Ac2NTe(103) surface [P4/nmm, No. 129] by r2SCAN → γ_surf 0.49 J/m²
defect chalcopyrite Al2ZnSe4(100) surface by r²SCAN+rVV10 → γ_surf 0.70 J/m²
SrSnTe2 [Fd-3m], (110) surface by r2SCAN → γ_surf 0.33 J/m²
Ni4As3P2(11-20) surface [P-6m2, No. 187], spin-paired calculation by r2SCAN → γ_surf 0.97 J/m²
RuScBa2AsO3(001) surface [P4/nmm, No. 129] by r²SCAN+rVV10 → γ_surf 0.73 J/m²
BaO [F-43m], (110) surface by r2SCAN → γ_surf 0.53 J/m²
CeThO4 [R-3m], (0001) surface by r2SCAN → γ_surf 0.92 J/m²
ReSeS(001) surface [P-1, No. 2] by r²SCAN+rVV10 → γ_surf 0.18 J/m²
hexagonal InN(21-30) surface by r2SCAN → γ_surf 1.53 J/m²
Co2FeGe4(20-1) surface [C2/m, No. 12] by r2SCAN → γ_surf 1.33 J/m²
C4N4S3(012) surface [Pbcn, No. 60] by r²SCAN+rVV10 → γ_surf 0.19 J/m²
AlGaSb2(110) surface [Pmn2_1, No. 31] by r²SCAN+rVV10 → γ_surf 0.83 J/m²
Pd6Ac2Si(10-10) surface [P-3m1, No. 164] by r2SCAN → γ_surf 1.08 J/m²
Mg5Nb4O15 [P1], (001) surface by r2SCAN → γ_surf 0.91 J/m²
IrRhP(101) surface [P4_2/mmc, No. 131] by r2SCAN → γ_surf 1.86 J/m²
VP2O7 [P-1], (110) surface by r2SCAN → γ_surf 0.76 J/m²
Al3InN4(010) surface [Pmn2_1, No. 31] by r2SCAN → γ_surf 1.96 J/m²
ThIr4Pt8 [I4/mmm], (110) surface by r2SCAN → γ_surf 1.78 J/m²
ZrIn2CdS6(001) surface [I4_1/amd, No. 141] by r²SCAN+rVV10 → γ_surf 0.39 J/m²
Mg4As2Se [Fd-3m], (100) surface by r2SCAN → γ_surf 0.70 J/m²
Be3CdTe4(100) surface [P-43m, No. 215] by r2SCAN → γ_surf 0.47 J/m²
WV(021) surface [Cmmm, No. 65] by r2SCAN → γ_surf 3.43 J/m²
MnFeCo [P21/m], (110) surface by r2SCAN → γ_surf 2.37 J/m²
CdMgAgTlSe4(010) surface [P222_1, No. 17] by r2SCAN → γ_surf 0.30 J/m²
Li2V4O11 [C2/m], (010) surface by r²SCAN+U+rVV10 → γ_surf 0.45 J/m²
AgTaO3 [R-3c], (01-15) surface by r2SCAN → γ_surf 0.98 J/m²
AgNa2Sb(100) surface [Cmcm, No. 63] by r²SCAN+rVV10 → γ_surf 0.42 J/m²
AlAsO3(0001) surface [P6_322, No. 182] by r²SCAN+rVV10 → γ_surf 0.13 J/m²
Al4Ga7AgTi4(221) surface [P4/mmm, No. 123] by r2SCAN → γ_surf 1.02 J/m²
Sr3La2Te2O12 [P21/c], (100) surface by r2SCAN → γ_surf 0.94 J/m²
Be2HgTe3(132) surface [Pmn2_1, No. 31] by r²SCAN+rVV10 → γ_surf 0.39 J/m²
NbAlO3(0001) surface [P-62m, No. 189] by r2SCAN (remark: may be polar) → γ_surf 1.33 J/m²